Simulation summary

r2SCAN+D3(BJ)-ATM+SOC run on (100)-oriented N5 Nb2 Zr3 surface [C2/m, No. 12], 4.6 Å slab finished: DOS within ~0.2 eV of E_F = 0.636 states/eV per atom